Calculated properties

Calculations on a single hafnium adatom at the B-type step edge, with its triangular microfacet, on iridium (111) with transition-state theory on PBEsol with r²SCAN+rVV10's prefactor (remark: the same calculation in r2SCAN+rVV10 missed its lab check on barriers; the prefactor is assumed, and may be tenfold off) yield a rate constant k(25 °C) per path for descent of the step by the exchange mechanism of 0.41 s⁻¹, a rate constant k(100 °C) per path for descent of the step by the exchange mechanism of 150 s⁻¹, a rate constant k(250 °C) per path for descent of the step by the exchange mechanism of 120000 s⁻¹ and a rate constant k(400 °C) per path for descent of the step by the exchange mechanism of 4.9e+06 s⁻¹. Calculations on a surface Ti atom (bonded to 5 O, and to S of the adsorbate; 2.6 Å below the adsorbate-free surface's top heavy atom) beside intact adsorbed EtSH on chlorinated rutile TiO2(110), with 2.6 terminal Cl and 2.6 bridging Cl per nm² (at a coverage of 0.87/nm²) with HSE06 ΔSCF on r²SCAN+rVV10 geometries (remark: its lab check passed, but had no case like this; the substrate's Ti line converged slowly; less sure, as electrons probably drifted into a level that the hole pulls down; less sure for a transition metal in a compound) yield an EB(Ti 2p3/2) − EB(substrate Ti 2p3/2) of -0.21 eV. With r²SCAN+rVV10, we obtain for a Ru atom (bonded to 4 O) of intact adsorbed RuO4 on adsorbate-free Pd(111) (at a coverage of 0.95/nm²) a d_min(Ru–O) of 1.69 angstrom, a longest Ru–O bond length of 1.77 angstrom and a perpendicular height above the outermost heavy atom of the adsorbate-free substrate of 2.7 angstrom. With hybrid DFT (HSE06), we obtain for interstitial H near the interface of HfO2 on Ge(001) (0.4 Å into the Ge from interface 2, the lower (001) face of Ge against HfO2, bonded to 1 O at charge +1, bonded to 1 O at charge -1) (remark: one site in one model; one charge is only metastable; its rebonding leaves an atom further out short of a bond; its depth differs with its charge; this method missed its lab check) an ε(+1/0) − E_VBM, Ge of 2.82 eV, a distance of the (+1/0) trap level below EC of Ge of -2.16 eV, a Fermi level above the amorphous HfO2 VBM at which charge states +1 and 0 have equal formation energy of 4.61 eV and a (+1/0) charge transition level below the CBM of amorphous HfO2 of 0.94 eV. Calculations on Ti diffusion along the coincidence interface of Cu(111) with N-terminated TiN(111) (matched at 4:3 surface cells, rotated by 30°, TiN strained by -2.4% and -2.4%) with DFT (r2SCAN) (remark: this method missed its lab check; an idealized interface) yield a Q ∥ [-101] (incl. any defect formation) of 1.87 eV, a Q ∥ [1-21] (incl. any defect formation) of 1.87 eV, a change in diffusion activation energy from bulk to boundary (direction of lowest activation energy) of 0.00 eV and an activation enthalpy of s·δ·Dgb relative to volume diffusion, lowest-energy direction of -2.63 eV. Calculations on gaseous AlFBr2 (name: dibromofluoroaluminium) with binary-encounter-Bethe (BEB) theory on G0W0 levels//ωB97X-D3(BJ) (remark: not checked against measurements) yield a total electron-impact ionization cross section Q_ion(100 eV) of 10.9 Å², a total electron-impact ionization cross section Q_ion(200 eV) of 8.46 Å², a total electron-impact ionization cross section Q_ion(500 eV) of 4.89 Å² and a total electron-impact ionization cross section Q_ion(1000 eV) of 2.95 Å². Calculations on the Zn monomer at an A step (square microfacet) on Re(0001) with r²SCAN+rVV10 (remark: this method missed its lab check on barriers) yield a terrace migration energy for hopping, upper terrace of 0.126 eV, a diffusion barrier for hopping along the lower step edge of 0.528 eV, a step-down diffusion barrier via the hopping mechanism, relative to the upper-edge site of 0.288 eV, an ES barrier for descent by hopping, E_saddle(step) − E_saddle(terrace) of 0.167 eV, a step-down diffusion barrier via atomic exchange, relative to the upper-edge site of 0.750 eV and an ES barrier for descent by exchange, E_saddle(step) − E_saddle(terrace) of 0.630 eV. Calculations on Al on Si's site next to Au on Si's site in diamond cubic Si (Fd-3m) (charge 0, spin 1, about C3v symmetry, nucleus: Si with 3 Si at 2.34 to 2.37 Å and 1 Al at 2.43 Å, 4.05 Å from the atom with the most spin, mean of 3 alike) with hybrid DFT (HSE06) (remark: the ground state is unsure) yield a Voronoi spin population of the atom of 0.033 electrons, a local s-channel spin population (PAW-sphere projection) of 0.002 electrons and an atomic p spin population ρp (PAW sphere) of 0.015 electrons. Calculations on a surface C atom (bonded to 3 H, and to C of the adsorbate; 0.4 Å above the adsorbate-free surface's top heavy atom) beside reacted AlMe2Cl (split into CH3AlCl (on O) and C2H6 (with CH3 from the slab, with no bond to the surface)) on α-cristobalite SiO2(101) with 4.9 OCH3 per nm² (coverage 0.61 per nm²) with PBEsol ΔSCF on r²SCAN+rVV10 geometries (remark: its lab check passed, but had no case like this; other products may be lower) yield a C 1s BE (vs. E_vac of the adsorbate-free surface, one-point calibration to experiment) of 288.70 eV. With r²SCAN on r²SCAN+rVV10 geometries, we obtain for intact adsorbed tBuOH on adsorbate-free Ru(0001) (at a coverage of 0.99/nm²) a work function (WF) of the surface with the adsorbed species of 3.83 eV. With RPBE-D3(0) on r²SCAN+rVV10 geometries, we obtain for one O atom on free-standing graphene with a divacancy whose 4 rim atoms each carry one H (at the deepest site) (remark: a lower state that displaces an atom of the sheet isn't counted) a total magnetic moment of 1.96 μB. With PBEsol + a Boltzmann size-effect model, we obtain for platinum cobaltate (CoPtO2) (#166) (grain-boundary-free, perfectly rough surfaces (p = 0), orientationally averaged) (remark: not checked against measurements; its bulk resistivity comes from a calculation that missed its lab check; may not be converged) a square-wire resistivity at 295 K and 5 nm linewidth of 9520 μΩ-cm, a square-wire resistivity at 295 K and 10 nm linewidth of 5410 μΩ-cm, a square-wire resistivity at 295 K and 20 nm linewidth of 3230 μΩ-cm and a square-wire resistivity at 295 K and 50 nm linewidth of 1810 μΩ-cm. Calculations on a Pd-on-Si substitution in hafnon (hafnium silicate) with hybrid DFT (HSE06) (remark: less sure for a partly filled d or f shell; the host's gap may be too narrow) yield a transition level ε(2-/3-) measured from the VBM of 5.16 eV, a transition level ε(2-/3-) measured down from the CBM of 2.08 eV, a transition level ε(3-/4-) measured from the VBM of 5.91 eV and a transition level ε(3-/4-) measured down from the CBM of 1.33 eV. Calculations on an added F atom (bonded to 1 Al at 1.78 Å; 0.5 Å into the amorphous Al2O3 from the interface at the Ga face (0001) of GaN) at an O vacancy with added 2 F (charge 0; 0.7 Å into the amorphous Al2O3 from the interface at the Ga face (0001) of GaN) in a stack of Al2O3 film on the GaN(0001) substrate with hybrid DFT (HSE06) (remark: one small model of the interface; the glass has partly ordered) yield a ground-state IAO charge of F of -0.50 e. Calculations on an O atom (bonded to 2 In and 2 Ga; 2.89 Å from the defect) at an O vacancy (charge 0; the missing O was bonded to 3 Ga; nearest metals Ga at 1.4 Å, Ga at 1.9 Å, Ga at 2.3 Å, In at 3.4 Å and Ga at 3.7 Å) in amorphous In-Ga oxide (In:Ga = 1:1) with LAK on r²SCAN geometries (remark: such values missed their lab check; a learned potential made the glass) yield a ¹⁷O quadrupole coupling C_Q (eQV_zz/h) of 3.48 MHz. Calculations on the product complex of the gas-phase ligand exchange Ir(acac)(cod) + BCl3 → Ir(cod)Cl + BCl2OC(CH3)(CHC(CH3)(O)) (singlet; acac: acetylacetonate, cod: 1,5-cyclooctadiene) with ωB97X-D3(BJ) yield a r_Ir–O (bond cleaved in the reaction) of 3.18 angstrom, a Mayer bond order of the reaction's scissile Ir–O bond of 0.00, a r_B–Cl (bond cleaved in the reaction) of 3.69 angstrom, a Mayer bond order of the reaction's scissile B–Cl bond of 0.00, an iridium–chlorine distance for the bond that the reaction forms of 2.35 angstrom and a Mayer bond order for the iridium–chlorine bond established in the course of the reaction of 0.69. With DFT (r2SCAN), we obtain for O on C's site next to O on C's site in C (Fd-3m) (charge -1, Cs but nearly C2h symmetry, atom: the defect's O with the longer distance to its nearest C, with 2 C as neighbours) a C–O–C bond angle of 127 deg. Calculations on Ir on Al's site in YAG (Y3Al5O12) (Ia-3d) (on the 16a site with 6 O neighbours at a mean 1.92 Å) with hybrid DFT (HSE06) yield a r_min(Ir–O), charge state q = 0 of 2.05 angstrom, an off-center displacement of Ir (charge state 0) of 0.00 angstrom, a r_min(Ir–O), charge state q = -1 of 2.09 angstrom, an off-center displacement of Ir (charge state -1) of 0.00 angstrom, a r_min(Ir–O), charge state q = -2 of 2.05 angstrom and an off-center displacement of Ir (charge state -2) of 0.33 angstrom. Calculations on a Ga dangling bond (backed by two As and one O) near the interface of Al2O3 on cation-terminated In0.5Ga0.5As(001) (0.5 Å into the In0.5Ga0.5As from interface 2, the lower cation-terminated (001) face of In0.5Ga0.5As against Al2O3, total charge -1, reaction: Ga-H → H in one of that atom's back bonds) with hybrid DFT (HSE06) (remark: one path at one site in one model; the bonds that change differ from those named; not checked against measurements) yield an energy of the initial state relative to the neutral passivated site alone and an electron at the conduction edge of In0.5Ga0.5As of 0.82 eV, an energy of the transition state relative to the neutral passivated site alone and an electron at the conduction edge of In0.5Ga0.5As of 2.16 eV and an energy of the final state relative to the neutral passivated site alone and an electron at the conduction edge of In0.5Ga0.5As of 1.7 eV. Calculations on an ordered monolayer of the thiol C18H38S (R-SH → RS* + ½ H2, R = octadecyl) on bare W(110) substrate (surface density 3.54 molecules per nm², 1 in each cell) with rev-vdW-DF2 (remark: this kind of calculation missed its lab check) yield a SAM thickness (uncoated surface's top atom to molecules' top atom, H atoms excluded) of 16.5 angstrom. With r²SCAN+rVV10, we obtain for the 8-formula-unit SrTiO3 perovskite supercell with 4 Pb substituted for Sr (P42mc, one SQS, σij = 0) (remark: not checked against measurements) an average Sr bond length of 2.738 angstrom, a minimum bond length around Sr of 2.640 angstrom, an effective coordination number (ECoN) of Sr of 11.4, a greatest distance of any Sr atom from its ideal site of 0.18 angstrom, an average Pb bond length of 2.686 angstrom and a minimum bond length around Pb of 2.511 angstrom. Calculations on Cl trapped at a vacancy of Hf in HfB2 (P6/mmm) (Cl next to 4 B and 2 Hf) with RPBE on rescaled r²SCAN geometries (remark: not checked against measurements) yield a binding energy Eb between the vacancy and the Cl interstitial (zero-point vibrations omitted, positive if binding is favourable) of 7.31 eV and a zero-point-corrected vacancy binding energy E_bind of interstitial Cl (ZPE from r2SCAN, positive when binding is favorable) of 7.35 eV. Calculations on a Fe-on-In substitution in ZB indium phosphide (global-minimum configuration found for each charge state) with hybrid DFT (HSE06) yield a relaxation volume in charge state 0 of -12.0 Å3, a biaxial strain coefficient of the formation energy, (001) plane, tensile strain positive, charge state q = 0 of 48 meV/% and a ∂E_form/∂ε for [110] uniaxial loading with free lateral relaxation, tensile strain positive, charge 0 of 24 meV/%. Calculations on a defect pair of a Mg-on-Si substitution and a Ti-on-Si substitution in 4H-silicon carbide (4H polytype, charge -1, spin 1/2, on the quasi-cubic site of Si and the quasi-cubic site of Si, about C1 symmetry, nucleus: C with 3 Si at 1.81 to 1.82 Å and 1 Mg at 2.07 Å, 3.47 Å from the atom with the most spin) with hybrid DFT (HSE06) yield an isotropic HFCC for ¹³C of 3.65 MHz, an anisotropic ¹³C HFC A_aniso (A∥ = A_iso + 2A_aniso) of 3.60 MHz, a Voronoi spin population of the atom of 0.032 electrons, a local s-channel spin population (PAW-sphere projection) of 0.001 electrons and an atomic p spin population ρp (PAW sphere) of 0.018 electrons. With r²SCAN+rVV10, we obtain for Mg/Hf co-doped rocksalt Al0.75Sc0.25N with 8.33% Mg and 8.33% Hf on the cation sites (unstressed, disorder represented by a single Al28Sc12Hf4Mg4N48 quasirandom cell) (remark: this method missed its lab check) an energy relative to the wurtzite-type (B4) structure of 50.0 meV per formula unit. Calculations on the gas-phase dissociative electron attachment e⁻ + WCl5(NHtBu) → WCl5 + NHtBu⁻ with r²SCAN-D4//ωB97X-D3(BJ) (remark: not checked against measurements) yield a minimum energy thermochemically required for the reaction at 0 K of 1.61 eV. With r²SCAN+rVV10, we obtain for a short-circuited W(110)/Hf0.5Zr0.5O2(001)/W(110) capacitor with a polar Pca2_1 film (8 cation planes thick, ordered alloy, bcc W strained to fit the film, abrupt single-domain model, polarization relative to cubic fluorite, Ta replacing the metal in the top electrode's first plane, P pointing away from the top interface) (remark: not checked against measurements) a polarization along the film normal for the mid-film structure at zero electric field, with respect to cubic fluorite of 60.4 μC cm⁻², an electric displacement field at the center of the film of 62.1 μC cm⁻², a strain normal to the interface at the film's mid-thickness, taking bulk with the same in-plane lattice as zero of -0.3 % and an average out-of-plane polar displacement of cations relative to anions in the bulk of 0.29 angstrom. Calculations on a defect pair of a F-on-O substitution and a F-on-O substitution in baddeleyite (zirconium dioxide) (charge +1, spin 1/2, on the O site with 3 Zr at a mean 2.09 Å and the O site with 3 Zr at a mean 2.09 Å, about C1 symmetry, nucleus: O with 4 Zr at 2.16 to 2.26 Å, 3.91 Å from the atom with the most spin) with hybrid DFT (HSE06) yield a ¹⁷O A-tensor eigenvalue of smallest magnitude of 1.54 MHz, an intermediate-magnitude principal value of the ¹⁷O hyperfine tensor of 1.74 MHz, an oxygen-17 hyperfine interaction tensor eigenvalue farthest from zero of -6.07 MHz and an A_iso^core(¹⁷O) of 1.66 MHz. With DFT (r2SCAN), we obtain for a Ga atom (bonded to 4 O; 2.53 Å from the defect) at interstitial H (charge -1; as H on metal; nearest metals Zn at 1.6 Å, Zn at 1.8 Å, Ga at 2.5 Å, Zn at 3.1 Å and Zn at 3.3 Å) in amorphous In-Ga-Zn oxide (In:Ga:Zn = 1:3:6) (remark: not checked against measurements; a learned potential made the glass; usually not the lowest form at this charge; without the cell's charged background, about 0.2 eV higher per unit of positive charge; with the core hole its sign may differ) an initial-state gallium 1s core-electron binding energy minus its mean value in the film without defects of -0.14 eV and a defect-induced initial-state shift in the Ga 1s binding energy of the same atom of 0.46 eV. With r²SCAN+rVV10//rev-vdW-DF2, we obtain for the reaction HfCp2(NH)* → HfCp2N* + H* on Hf/N-terminated HfN(100) (remark: the same calculation in rev-vdW-DF2 missed its lab check; an adsorbate's ring lies on the surface, and has nearly left its metal) a forward activation barrier from the adsorbed reactant of 1.83 eV. With HSE06 on r²SCAN geometries, we obtain for a Zn atom (bonded to 4 O; 3.85 Å from the defect) at an O vacancy (charge +2; the missing O was bonded to 2 Ga and 2 Zn; nearest metals Zn at 2.1 Å, Ga at 2.2 Å, Ga at 2.5 Å, Zn at 2.6 Å and Zn at 3.1 Å) in amorphous Ga-Zn-O with Ga:Zn = 1:2 (remark: such values missed their lab check; a learned potential made the glass; includes a lasting rearrangement of the glass) a ⁶⁷Zn NMR quadrupolar coupling parameter C_Q of 23.7 MHz. Calculations on a surface Co atom (bonded to 9 Co, and to C and O of the adsorbate; level with the adsorbate-free surface's top heavy atom; one of 2 alike) beside intact adsorbed CoCp(CO)2 on adsorbate-free Co(0001) (at a coverage of 1.19/nm²) with RPBE ΔSCF on r²SCAN+rVV10 geometries (remark: its lab check passed, but had no case like this; its calibration, in a metal, may not carry over; about the mean of a spin-split line) yield a Co 2p3/2 core-level binding energy relative to EF (calibrated against one experimental peak) of 778.21 eV.